{"compound": "Ni12Hf2P7", "space_group": "P-6", "method": "N12", "electronic DOS in a window of about ±0.4 eV centered on the Fermi energy [states/eV per atom]": 0.469}